First-principles data

rVV10 run on InGa7Te2Se6 (P1), neutral Se-on-Te antisite (next to 1 Ga and 2 In), 32-atom cell, from the pure elements finished: formation energy E_f = -0.62 eV
SOGGA run on Y₄AgZn (P4/mmm), neutral Y antisite on the Zn site, 24-atom cell, from the pure elements (remark: doubtful: it includes the strain energy of another functional's geometry) finished: formation energy E_f = 1.45 eV